{"compound": "the reaction Al(CH3CH(CH2)CH3)(EtCp)* → Al(CH3CH(CH2)CH3)* + (EtCp)* on Al/Ru-terminated RuAl(110)", "method": "harmonic transition-state theory on RPBE//rev-vdW-DF2", "remark": "an adsorbate's ring lies on the surface, and has nearly left its metal", "log10 of the forward rate constant in s⁻¹ at 200 °C": 12.6, "log10 of the forward rate constant in s⁻¹ at 300 °C": 12.7, "log10 of the forward rate constant in s⁻¹ at 400 °C": 12.7}
{"compound": "surface step Cu(dmap)2* → Cu(CH₃N(CH₃)CH₂C(CH₃)O)(dmap)* + H* on the Al-terminated θ-CuAl₂(001) surface with a precoverage of 5.5 C₂H₅ per nm²", "system": "1.83 nm² cell, dmap: 1-dimethylamino-2-propoxide", "method": "harmonic transition-state theory on optB88-vdW//rev-vdW-DF2", "remark": "the same calculation in rev-vdW-DF2 missed its lab check on clean surfaces' barriers; the surface itself rearranges; the layer rearranges into a higher form than its reference, and a lower one may exist; an adsorbed state may be short-lived; it may split as it lands; may be too fast, as any rise to the separated fragments isn't counted", "log10 of the forward rate constant in s⁻¹ at 200 °C": -7.7, "log10 of the forward rate constant in s⁻¹ at 300 °C": -4.0, "log10 of the forward rate constant in s⁻¹ at 400 °C": -1.3}
{"compound": "Ir(hfac)(CO)₂(ads) → Ir(CF₃C(O)CC(CF₃)O)(CO)₂(ads) + H(ads) on Ir(111) bearing 5.0 O atoms per square nanometre", "system": "1.61 nm² cell, hfac: hexafluoroacetylacetonate", "method": "harmonic transition-state theory on RPBE//rev-vdW-DF2", "remark": "the barrier may be far too high, as the path may not begin at the reactant's lowest pose; may be too fast, as any rise to the separated fragments isn't counted", "log10 of the forward rate constant in s⁻¹ at 200 °C": -7.6, "log10 of the forward rate constant in s⁻¹ at 300 °C": -4.0, "log10 of the forward rate constant in s⁻¹ at 400 °C": -1.5, "log10 of the reactive uptake coefficient at 300 °C, excluding site blocking by the layer": -21.9}
{"compound": "SiH₂Cl₂* dissociation to SiH₂Cl* and Cl* on the Ni/Si-terminated NiSi(111) surface at a preadsorbed CO coverage of 8.6 nm⁻²", "system": "surface cell area 1.16 nm²", "method": "harmonic transition-state theory on RPBE//rev-vdW-DF2", "remark": "the surface itself rearranges; the barrier may be too high, as the path starts above the reactants' lowest state; the layer rearranges into a higher form than its reference, and a lower one may exist; the reactant is unbound in this method, so this means little", "log10 of the forward rate constant in s⁻¹ at 200 °C": -29.4, "log10 of the forward rate constant in s⁻¹ at 300 °C": -22.3, "log10 of the forward rate constant in s⁻¹ at 400 °C": -17.2}
{"compound": "elementary step CH₃CH₂I* → CH₂CH₂I* + H* on F-covered Ru(0001) with 11.8 preadsorbed F atoms per nm²", "system": "surface cell area 1.02 nm²", "method": "harmonic transition-state theory on r2SCAN+rVV10//rev-vdW-DF2", "remark": "the same calculation in rev-vdW-DF2 missed its lab check on clean surfaces' barriers; the barrier may be far too high, as the path may not begin at the reactant's lowest pose", "log10 of the forward rate constant in s⁻¹ at 200 °C": -5.0, "log10 of the forward rate constant in s⁻¹ at 300 °C": -2.1, "log10 of the forward rate constant in s⁻¹ at 400 °C": 0.0, "log10 of the site-normalized backward rate constant in s⁻¹ at unit coverages, 300 °C": 13.1, "log10 of the reactive uptake coefficient at 300 °C, excluding site blocking by the layer": -6.9}
{"compound": "dissociation of adsorbed CH₃F into adsorbed CH₃ and F on Mo/Si-terminated tetragonal MoSi₂(110)", "method": "harmonic transition-state theory on rev-vdW-DF2", "remark": "this method missed its lab check on barriers", "log10 of the forward rate constant in s⁻¹ at 200 °C": 5.0, "log10 of the forward rate constant in s⁻¹ at 300 °C": 6.5, "log10 of the forward rate constant in s⁻¹ at 400 °C": 7.6, "log10 of the site-normalized backward rate constant in s⁻¹ at unit coverages, 300 °C": -4.7, "log10 of the reactive sticking probability at 300 °C": -5.2}
{"compound": "reaction MoHCp(CO)3* + H* → MoCp(CO)3* + H2* on Mo(110) precovered with 11.4 H per nm²", "system": "surface cell area 1.75 nm²", "method": "harmonic transition-state theory on RPBE//rev-vdW-DF2", "remark": "it may split as it lands; the barrier may be far too high, as the path may not begin at the reactant's lowest pose; only an estimate, as no saddle converged; may be too fast, as any rise to the separated fragments isn't counted", "log10 of the forward reaction rate per site in s⁻¹ at unit coverages and 200 °C": 3.7, "log10 of the forward reaction rate per site in s⁻¹ at unit coverages and 300 °C": 5.2, "log10 of the forward reaction rate per site in s⁻¹ at unit coverages and 400 °C": 6.2}
{"compound": "the reaction CHCN* → CH* + CN* on Al/Cu-terminated η2-CuAl(001) (axes b < c < a)", "method": "harmonic transition-state theory on RPBE//rev-vdW-DF2", "log10 of the forward rate constant in s⁻¹ at 200 °C": -8.4, "log10 of the forward rate constant in s⁻¹ at 300 °C": -4.5, "log10 of the forward rate constant in s⁻¹ at 400 °C": -1.8, "log10 of the site-normalized backward rate constant in s⁻¹ at unit coverages, 300 °C": 0.4}